First-principles data

Compound; Space group; Case; Method; Result
MgLu2SiO6; R-3; -; DFT-PBEsol; calculated Eg^dir 5.079 eV
Li2HgGeS3Se; P1; P1 order with 67% unlike pairs; DFT-PBEsol; average volume per atom 22.2 A^3/atom
NaFeF6; R-3; -; RS-DDH; calculated VBM–CBM gap 4.54 eV
Li3BiTe4; I4/mmm; -; DFT (r2SCAN); "a 6.058 Å; unit-cell edge length c 11.90 Å; density ρ 5.630 g/cm^3; mean distance to the closest neighbouring atom 2.947 Å"